Simulation summary

Q: What does DFT (r2SCAN) give for monoclinic CaLaPdSi$_2$ [C2/m]?
A: The calcium 3d density of states at the Fermi energy per eV per calcium atom is 0.27, the lanthanum 5d density of states at the Fermi energy per eV per lanthanum atom is 0.58, the lanthanum 4f density of states at the Fermi energy per eV per lanthanum atom is 0.075, the palladium 4d density of states at the Fermi energy per eV per palladium atom is 0.24 and the silicon 3p density of states at the Fermi energy per eV per silicon atom is 0.50.

Task: estimate the DFT (r2SCAN) result for YCu2AgP2 [P-3m1].
Answer: yttrium 4d density of states at the Fermi energy per eV per yttrium atom 0.14, copper 3d density of states at the Fermi energy per eV per copper atom 0.041, silver 4d density of states at the Fermi energy per eV per silver atom 0.013 and phosphorus 3p density of states at the Fermi energy per eV per phosphorus atom 0.099